Computed values

the gas-phase dissociative ionization e⁻ + Y(NH2)(OEt)2 → Y(OEt)2⁺ + NH2 + 2 e⁻ was studied in PBE0-D3(BJ)//ωB97X-D3(BJ) (remark: not checked against measurements), where its thermochemical reaction threshold ΔE(0 K) equals 9.25 eV.
Within PBE0-D3(BJ)//ωB97X-D3(BJ), the gas-phase dissociative ionization e⁻ + Y(iPr-fmd)3 → Y(iPr-fmd)2 + iPr-fmd⁺ (rearranged) + 2 e⁻ (iPr-fmd: N,N'-diisopropylformamidinato) (remark: not checked against measurements) is found to have a thermochemical reaction threshold ΔE(0 K) of 10.81 eV.